{"compound": "ScGaAlN3", "space_group": "Imm2", "method": "DFT (LDA)", "ΔEf [eV atom⁻¹]": -1.4}